[AM05] tetragonal Pb2ZrNbO6 in P4mm, no. 99 (remark: doubtful: it includes the strain energy of another functional's geometry): energy of formation = -2.18 eV per atom
[r²SCAN] Al5InTe3Se3, ultrathin sheet: lattice constant a = 3.973 Å, lattice constant b = 20.61 Å, mean distance to the nearest neighbour = 2.536 Å, height between the outermost atoms = 5.234 Å, shortest distance from Te to its first shell of neighbours = 2.639 Å, longest distance from Te to its first shell of neighbours = 2.682 Å
[SevenNet-0 (machine-learned potential)] ScLuAl2S6 in P21/c (remark: without LO-TO splitting): top optical phonon = 407 cm⁻¹
[GFN1-xTB (tight binding)] cubic ordered Sn0.125Si0.375Ge0.5 in P-43m, no. 215, under biaxial strain of -2% in the (001) plane: volume = 23.6 Å³ per atom
[PET-MAD-S 1.6 (machine-learned potential)] trigonal SiGe11 in P3m1, no. 156: volume = 22.7 Å³ per atom
[GGA-PBEsol] rhombohedral Cs2SnBr3I3 in R3m, no. 160, under biaxial strain of +2% in the (11-20) plane: calculated band gap = 0.44 eV [observed: unstrained Cs2SnBr3I3 (cubic, Fm-3m): band gap 1.43 eV]
[GGA-PBEsol] cubic perovskite CsCaF3 in Pm-3m, no. 221: volume = 18.2 Å³ per atom
[TPSS] orthorhombic ordered Ge0.5Si0.5O2 in Imm2, no. 44 (remark: doubtful): hole mass (harmonic mean over directions) = 2.232 m_e
[GGA-PBEsol] LiYS2 in R-3m, on the lattice of LiScS2: mean distance to the nearest neighbour = 2.560 Å, mean distance from the Y site to its 6 nearest neighbours = 2.641 Å
[GGA-PBE] monoclinic GeCO4 in C2, no. 5: mean distance from the Ge site to its 4 nearest neighbours = 1.770 Å
[MACE-MPA-0 (machine-learned potential)] TiNbN2 in P4/mmm, -2% uniaxial strain along [100]: volume = 10.2 Å³ per atom
[PBE+U] orthorhombic GeZrO3 in Amm2, no. 38: volume = 14.6 Å³ per atom
[r²SCAN] rhombohedral GeBiSbTe4 in R3m, no. 160: hole mass (harmonic mean over directions) = 0.403 m_e
[LDA] A15 Mo3Ga: density of states within about 0.2 eV of the Fermi level = 0.440 states/eV per atom
[r²SCAN] monoclinic ordered CdBiS2I0.5Br0.5 in Cm, no. 8, under biaxial strain of +1.2% in the (001) plane: volume = 26.8 Å³ per atom
[GGA-PBEsol] rhombohedral FeNi in R-3m, no. 166: density of states within about 0.2 eV of the Fermi level = 0.913 states/eV per atom, mean Fermi velocity = 3.454 10⁵ m/s, spin polarisation near the Fermi level = -43.73 %, largest spin moment on one atom = 2.382 μB [observed: Fe0.5Ni0.5 (alloy, Fm-3m): ordered moment 2.54 μB (single crystal, for Fe, 300 K, disordered, neutron scattering)]
[r²SCAN] AgVO3 in Fd-3m, on the lattice of AgTaO3: mean distance to the nearest neighbour = 2.094 Å, mean distance from the V site to its 6 nearest neighbours = 1.936 Å
[GGA-PBEsol] orthorhombic Cd2ZnTe3 in Imm2, no. 44, +1.5% axial strain in the [001] direction: lattice constant a = 4.449 Å, lattice constant b = 13.38 Å, lattice constant c = 6.459 Å, density = 5.814 g/cm³, mean distance to the nearest neighbour = 2.693 Å, shortest distance from Zn to its first shell of neighbours = 2.630 Å
[AM05] hexagonal TiCo6Ge4Si2 in P-6m2, no. 187: volume = 12.1 Å³ per atom
[GGA-PBE] Mn3CoGe4 in R3, at 4 GPa: net moment = 0.76 μB per atom
[vdW-DF-C09] trigonal Ge2V2Te5 in P-3m1, no. 164, ordered P-3m1 structure with 0% unlike-atom pairs: net moment = 0.56 μB per atom
[PBE+D3(BJ)] orthorhombic AlCu in Pmmn, no. 59, under biaxial strain of +3.6% in the (010) plane: calculated band gap = 0.00 eV [observed: unstrained AlCu (body-centered orthorhombic): band gap 0 eV (metallic, no gap)]
[GGA-PBE] orthorhombic TiSi in Cmmm, no. 65, (001)-plane biaxial strain: +4.5%, cell clamped out of plane (remark: without LO-TO splitting): top optical phonon = 305 cm⁻¹
[CHGNet 0.3.0 (machine-learned potential)] InGaCdO4 in R3m, on the lattice of InGaZnO4 (remark: without LO-TO splitting): top optical phonon = 641 cm⁻¹
[non-SCC DFTB (tight binding)] SiO2 in I41/amd, -2.4% uniaxial strain along [100]: lowest optical phonon at the zone centre (negative if imaginary) = 372.4 cm⁻¹
[GGA-PBE] orthorhombic InGaAlP3 in Imm2, no. 44: static permittivity = 12.7
[SCAN] cubic IrNiSi in F-43m, no. 216 (remark: doubtful: it includes the strain energy of another functional's geometry): energy of formation = 0.01 eV per atom
[GGA-PBE] orthorhombic Nb3V3SnGe in Pmm2, no. 25: energy of formation = -0.16 eV per atom
[GGA-PBEsol] monoclinic K2PbSnO3 in C2, no. 5: lattice constant a = 11.74 Å, lattice constant b = 8.354 Å, lattice constant c = 8.353 Å, density = 5.134 g/cm³, mean distance to the nearest neighbour = 2.295 Å, β of the conventional cell = 134.4 °
[HSE] WS2, ultrathin sheet, under an in-plane biaxial strain of -0.5%: calculated smallest direct gap = 2.498 eV
[GGA-PBEsol] Ti2GeSi3 in P2/c, +2% biaxial strain in the (001) plane: volume = 14.7 Å³ per atom
[GGA-PBE] orthorhombic In3PAsSb in Imm2, no. 44, under biaxial strain of +1.5% in the (001) plane: longest distance from As to its first shell of neighbours = 2.698 Å, strain normal to the (001) plane = -1.651 %